{"formula": "single interstitial Mo atom in a-Ru50Zr50", "case": "seeded in the largest open-volume sites and relaxed, site-averaged", "xc": "RPBE on r2SCAN geometries", "remark": "the same calculation in r2SCAN missed its lab check; a learned potential made the glass; some hops end in hardly any well; other atoms move most in some hops; some hops don't start from their lowest state; single hops understate the barrier to diffusion", "minimum migration energy for one hop [eV]": 0.92}